- CdGa2PbAs4 (I-42m): GGA-PBEsol (remark: without LO-TO splitting) ω_max(Γ) 240 cm-1
- Ta2Cd (I4/mmm): HSE (remark: without LO-TO splitting) ω_max(Γ) 170 cm-1
- AgCdPS4 (I-4): SevenNet-0 (machine-learned potential) (remark: without LO-TO splitting) ω_max(Γ) 458 cm-1
- ZrBi (P2_13): HSE (remark: without LO-TO splitting) ω_max(Γ) 187 cm-1
- MgCoPt2B (P4/mmm): HSE (remark: without LO-TO splitting) ω_max(Γ) 573 cm-1
- ordered Mg0.5Cd0.5Cl (P6_3/mmc): vdW-DF-C09 (remark: without LO-TO splitting) ω_max(Γ) 413 cm-1
- Y4AgAuZn2 (Pmm2): MACE-MPA-0 (machine-learned potential) (remark: without LO-TO splitting) ω_max(Γ) 143 cm-1
- Ag3Al5 (Cm): EAM (force field) (remark: without LO-TO splitting) ω_max(Γ) 288 cm-1
- Ti3Ru2Ga3 (P-62m): MACE-MPA-0 (machine-learned potential) (remark: without LO-TO splitting) ω_max(Γ) 240 cm-1
- Re3Ge (I4/mmm): GGA-PBEsol (remark: without LO-TO splitting) ω_max(Γ) 200 cm-1
- CsZn4P2As (P4/mmm): DFT-LDA (remark: without LO-TO splitting) ω_max(Γ) 326 cm-1
- Ni10CuPd (P-6m2): MACE-MPA-0 (machine-learned potential) (remark: without LO-TO splitting) ω_max(Γ) 280 cm-1